We ran HSE06+D3(BJ) on CH$_{6}$F$_{6}$N$_{3}$As in R$\bar{3}$m (at p = 4.5 GPa) (remark: without LO-TO splitting) and found that its highest optical phonon frequency at Γ is 3760 1/cm.

When Sc$_{2}$Pr$_{2}$PbO$_{7}$ in I4/mmm (at p = 4 GPa) is calculated with PBEsol, the a is 3.971 angstrom, the c-axis length is 20.38 angstrom, the density is 7.138 g cm⁻³, the ⟨d$_{NN}$⟩ is 2.124 angstrom, the shortest bond length from Pb to its first coordination sphere is 2.808 angstrom and the d$_{max}$ from Pb to its first coordination shell is 3.033 angstrom.